First-principles data

According to HSE, In2ZrF6 (C2/m) has a formation energy from the elements of -2.96 eV atom⁻¹. According to r²SCAN, Sb substituting for Sn in SrSnS3 (R-3) (1 in 6) has a ΔE_sub of 1.16 eV. According to HSE, a tetragonal IrIn2(101) slab (I4/mcm, no. 140) (8.5 Å film) has a calculated VBM–CBM gap of 0.00 eV. According to r²SCAN, the (100) surface of YbCeSe3 (Cmcm) (6.0 Å film) has an E_surf of 0.83 J m⁻². According to CAM-B3LYP, a neutral Sn vacancy (V(Sn)) (next to 3 S and 3 Se) in trigonal TiSnSSe3 (P3m1, no. 156) (36-atom cell) has a calculated largest energy gap near the Fermi level of 3.551 eV and a calculated HOMO-LUMO gap of 3.551 eV. At the r2SCAN+rVV10+SOC level, monoclinic K2PbSeTe (P21/m, no. 11) shows a mh* (harmonic average over directions) of 0.755 m_e. At the r²SCAN level, Pt substituting for Zr (Pt(Zr)) in cubic ZrV2O7 (Pa-3, no. 205) (1 in 4) shows a ΔE_sub of 10.26 eV. At the GGA-PBEsol level, monoclinic Hf2FeNi6 (C2/m, no. 12) shows a mean atomic volume of 12.4 Å^3/atom. At the r²SCAN level, Al substituting for Ga (Al(Ga)) (5-fold site) in orthorhombic Ba2Zn4Ga3Ge (C222, no. 21) (1 in 9) shows a DOS near EF (about ±0.4 eV) of 0.421 states/eV per atom. According to HSE, MgGeAs2 (I-42d) has a calculated largest energy gap near the Fermi level of 1.509 eV and a calculated HOMO-LUMO gap of 1.509 eV. At the GGA-PBEsol level, Bi substituting for Pb in Y3PbC (Pm-3m) (1 in 8) shows a ΔE_sub of -0.07 eV. According to GGA-PBEsol, monoclinic Li2MnI5 (Cm, no. 8) has a largest single-site spin moment (m_max) of 3.754 Bohr magnetons.